{"compound": "zincblende boron nitride", "system": "point defect Al(i)", "method": "r²SCAN with HSE06 band edges", "remark": "a lower state may be missing; the guest may have taken a host atom's site; the host's gap may be too narrow", "transition level above valence band (+1/0) [eV]": 3.60, "transition level below conduction band (+1/0) [eV]": 2.19}
{"compound": "4H-SiC", "space_group": "P63mc", "system": "Sn on C's site, on the 2b site with 4 Si neighbours at a mean 1.88 Å", "method": "DD-RSH-CAM", "transition level above valence band (+2/+1) [eV]": 0.58, "transition level below conduction band (+2/+1) [eV]": 2.76, "transition level above valence band (+1/0) [eV]": 1.07, "transition level below conduction band (+1/0) [eV]": 2.27}
{"compound": "complex of Mo-site vanadium and a neighboring hydrogen adatom in freestanding single-layer 2H-MoSe2", "method": "rev-vdW-DF2", "remark": "the same atoms are lower as another defect; such values missed their lab check", "transition level above valence band (0/-1) [eV]": 1.75, "transition level below conduction band (0/-1) [eV]": -0.26, "transition level relative to the vacuum level (0/-1) [eV]": -3.78}
{"compound": "monoclinic gallium oxide", "system": "point defect K(Ga), 4i lattice site, nearest-neighbour shell of 6 O atoms, mean separation 2.00 Å", "method": "DD-RSH-CAM", "remark": "a lower state may be missing; the host's gap may be too wide", "transition level above valence band (-1/-2) [eV]": 2.89, "transition level below conduction band (-1/-2) [eV]": 2.85}
{"compound": "C_Se point defect in suspended monolayer 1T-HfSe2", "method": "rev-vdW-DF2", "remark": "a shallow level, mostly set by the cell's size; depends on the cell's size; one charge is never the lowest in HSE06 (negative U); such values missed their lab check", "transition level above valence band (-1/-2) [eV]": 0.49, "transition level below conduction band (-1/-2) [eV]": 0.08, "transition level relative to the vacuum level (-1/-2) [eV]": -5.21}
{"compound": "Na on Sn's site in free-standing monolayer 1T-SnS2", "method": "dielectric-dependent range-separated hybrid r²SCAN", "remark": "the same atoms are lower as another defect; such values missed their lab check", "transition level above valence band (0/-1) [eV]": 2.13, "transition level below conduction band (0/-1) [eV]": 1.46, "transition level relative to the vacuum level (0/-1) [eV]": -5.90}
{"compound": "freestanding monolayer 2H-MoS2 under 2% biaxial tension with one S vacancy", "method": "hybrid DFT (HSE06)", "remark": "such values missed their lab check", "transition level above valence band (+1/0) [eV]": -0.17, "transition level below conduction band (+1/0) [eV]": 1.92, "transition level relative to the vacuum level (+1/0) [eV]": -6.45, "transition level above valence band (0/-1) [eV]": 1.42, "transition level below conduction band (0/-1) [eV]": 0.33, "transition level relative to the vacuum level (0/-1) [eV]": -4.86}
{"compound": "cubic yttrium oxide", "space_group": "Ia-3", "system": "O(i)-O(i) associate, lowest-energy structure taken separately for each charge", "method": "hybrid DFT (HSE06)", "remark": "the pair may not be bound; not checked against measurements", "transition level above valence band (+2/+1) [eV]": 0.41, "pressure coefficient of the transition level's height above the valence band (+2/+1) [meV/GPa]": -14, "pressure coefficient of the transition level's depth below the conduction band (+2/+1) [meV/GPa]": 43}